DFT results

Within PET-MAD-S 1.6 (machine-learned potential), GaLiS2 (I-42d) (remark: without LO-TO splitting) is found to have a highest zone-center phonon of 377 cm⁻¹.
Within DFT-PBEsol, Ca2Nb2O7 (C2/m) (remark: doubtful) is found to have a hole mass (harmonic mean over directions) of 1.782 m_e.
Within DFT (r2SCAN), half-Heusler RhHfAs is found to have a volume of 18.4 Å³ per atom.
Sr4Se2BrCl3 (Cm) was studied in DFT (r2SCAN), where its lattice constant a equals 19.41 Å, its lattice constant b equals 4.523 Å, its lattice constant c equals 7.838 Å, its density equals 3.664 g/cm³, its mean distance to the nearest neighbour equals 2.963 Å and its β of the conventional cell equals 113.8 °.